| Compound | System | Functional | Remark | Result |
|---|---|---|---|---|
| OH-terminated amorphous SiO₂ (4.1 OH nm⁻²) | surface O atom (bonded to H and Si, and to Hf of the adsorbate; donating an H bond to O; 0.4 Å below the adsorbate-free surface's top heavy atom; one of 2 alike) beside intact adsorbed HfI4, adsorbate coverage of 0.69 per nm² | r²SCAN ΔSCF on r²SCAN+rVV10 geometries | its lab check passed, but had no case like this; one small patch, and a learned potential made the glass; the surface is metastable, as it has a lower form | BE(O 1s) relative to E_vac of the surface prior to adsorption (single-line experimental calibration) 538.57 eV; XPS chemical shift of O 1s from the substrate component 0.37 eV; initial-state component of the O 1s binding energy shift with respect to the substrate line 0.56 eV; relaxation contribution to the O 1s chemical shift with respect to the substrate peak -0.19 eV |
| bare monoclinic HfO2(-111) | surface O atom (bonded to 3 Hf; 0.5 Å below the surface's top heavy atom; one of 6 alike) | r²SCAN ΔSCF on r²SCAN+rVV10 geometries | its lab check passed, but had no case like this | EB(O 1s) (E_vac = 0, calibrated to one experimental line) 535.17 eV; XPS chemical shift of O 1s from the substrate component -0.31 eV; initial-state component of the O 1s binding energy shift with respect to the substrate line -0.42 eV; relaxation contribution to the O 1s chemical shift with respect to the substrate peak 0.11 eV |